DFT results

We ran HSE on FrIF2 in R-3m, no. 166 and found that its calculated minimum direct band gap is 3.97 eV, its calculated band gap with SOC is 3.64 eV and its calculated minimum direct band gap with spin-orbit coupling is 3.67 eV.